Within r2SCAN, Ba2SrCl6 [I4/mmm, #139] is found to have an electronic permittivity of 2.80.

selenium tetrabromide (SeBr4) [I4/mmm, #139] was studied in HSE06, where its calculated band gap equals 0.00 eV.

Within r2SCAN, zinc selenite (ZnSeO3) [P21/c, #14] is found to have a calculated band gap of 4.57 eV.

ordered K0.5Na0.5H [R-3m, #166] was studied in r2SCAN+rVV10, where its calculated band gap equals 3.87 eV.